Computed values

InGaAl2N4 (Cm, monoclinic), neutral gallium self-interstitial, 32-atom supercell by DFT (PBE) -> maximum atomic displacement in the host lattice 1.621 Å
WSiC2 (P63mc, hexagonal), neutral silicon self-interstitial, 32-atom supercell by DFT (PBEsol) -> maximum atomic displacement in the host lattice 0.192 Å
CdTe, neutral cadmium self-interstitial, 32-atom supercell by DFT (PBEsol) -> maximum atomic displacement in the host lattice 0.088 Å
Ba2PbTiO6 (Cm, monoclinic), neutral oxygen self-interstitial, 30-atom supercell by DFT (PBE) -> maximum atomic displacement in the host lattice 0.835 Å
TiSiC2 (R3m, rhombohedral), neutral oxygen interstitial defect, 28-atom supercell by DFT (PBEsol) -> maximum atomic displacement in the host lattice 0.507 Å
Ge4STe3 (Cm, monoclinic), neutral germanium self-interstitial, 32-atom supercell by DFT (r2SCAN) -> maximum atomic displacement in the host lattice 2.075 Å
Ge3C (P63mc), neutral Ge vacancy (next to 1 C), 32-atom cell by DFT (PBEsol) -> maximum atomic displacement in the host lattice 0.528 Å
WTiSe2Te2 (P-6m2, hexagonal), neutral fluorine interstitial defect, 24-atom supercell by rev-vdW-DF2 -> maximum atomic displacement in the host lattice 0.259 Å
NbAl12 (Im-3, cubic), neutral boron interstitial defect, 26-atom supercell by DFT (PBEsol) -> maximum atomic displacement in the host lattice 0.319 Å
Cu3Au-type PdAu3, neutral carbon interstitial defect, 32-atom supercell by DFT (PBE) -> maximum atomic displacement in the host lattice 0.133 Å
Al2NP (R3m, rhombohedral), neutral nitrogen self-interstitial, biaxial ε∥ = +0.75%, (0001) plane in the ordered lattice's basis, cell size 28 atoms by DFT (PBE) -> maximum atomic displacement in the host lattice 1.239 Å
GaAl4As5 (Imm2, orthorhombic), neutral aluminum self-interstitial, 30-atom supercell by DFT (PBEsol) -> maximum atomic displacement in the host lattice 0.374 Å
GaAl3N4 (Cm, monoclinic), neutral lithium interstitial defect, 32-atom supercell by DFT (PBE) -> maximum atomic displacement in the host lattice 0.159 Å
SD-Li2PNO2, neutral nitrogen self-interstitial, 48-atom supercell by DFT (r2SCAN) -> maximum atomic displacement in the host lattice 0.781 Å
Ga4Te3Se (P3m1, trigonal), neutral lithium interstitial defect, (0001)-oriented, in-plane biaxial strain of +2.25%, supercell size 32 atoms by PBE+D3(BJ) -> maximum atomic displacement in the host lattice 0.096 Å
Bi2Sb2S3Te3 (Cm, monoclinic), neutral antimony monovacancy (3-fold site), 30-atom supercell by PBE+D3(BJ) -> maximum atomic displacement in the host lattice 0.826 Å
TiO2 (Pnma), neutral O interstitial, 24-atom cell by DFT (PBE) -> maximum atomic displacement in the host lattice 0.656 Å
PdSb2 (Pa-3), neutral Sb interstitial, 24-atom cell by DFT (PBEsol) -> maximum atomic displacement in the host lattice 1.237 Å
Ba2NaOsO6 (Fm-3m, cubic), neutral hydrogen interstitial defect, 30-atom supercell by DFT (PBE) -> maximum atomic displacement in the host lattice 0.563 Å
Ga3P2Sb (P3m1, trigonal), neutral copper interstitial defect, 24-atom supercell by DFT (PBEsol) -> maximum atomic displacement in the host lattice 0.444 Å
NaMnP (P4/nmm), neutral O interstitial, 24-atom cell by DFT (PBEsol) -> maximum atomic displacement in the host lattice 0.071 Å
CSi7 (Amm2, orthorhombic), neutral silicon monovacancy (site 3 of 5), 32-atom supercell by DFT (PBEsol) -> maximum atomic displacement in the host lattice 0.596 Å
Ti3MoN2 (Imm2), neutral B interstitial, under -3% of biaxial strain in the (001) plane ({001} on the underlying tetragonal axes), 30-atom cell by DFT (PBE) -> maximum atomic displacement in the host lattice 0.105 Å
trigonal Te (P3121), neutral O interstitial, 27-atom cell by DFT (PBEsol) -> maximum atomic displacement in the host lattice 0.410 Å
stannite Cu2CoSnS4, neutral tin self-interstitial, 32-atom supercell by DFT (PBEsol) -> maximum atomic displacement in the host lattice 1.422 Å
EuGe2-type SrGe2, neutral strontium self-interstitial, 27-atom supercell by DFT (PBE) -> maximum atomic displacement in the host lattice 1.602 Å
Sc2GaBi3 (P-6m2, hexagonal), neutral gallium self-interstitial, 24-atom supercell by DFT (PBE) -> maximum atomic displacement in the host lattice 0.413 Å
chalcopyrite ZnGeAs2 (I-42d), neutral O interstitial, 32-atom cell by DFT (PBE) -> maximum atomic displacement in the host lattice 0.494 Å
ZnZrI6 (R3, rhombohedral), neutral hydrogen interstitial defect, 32-atom supercell by PBE+D3(BJ) -> maximum atomic displacement in the host lattice 0.404 Å
In5AlN6 (R3), neutral Cu interstitial, 24-atom cell by DFT (PBEsol) -> maximum atomic displacement in the host lattice 0.228 Å
AgFeMo2O8 (P2, monoclinic), neutral copper interstitial defect, 24-atom supercell by DFT (PBE) (remark: not the ground state) -> maximum atomic displacement in the host lattice 0.333 Å
In3GaSe3S (P3m1, trigonal), neutral gallium self-interstitial, 32-atom supercell by PBE+D3(BJ) -> maximum atomic displacement in the host lattice 0.214 Å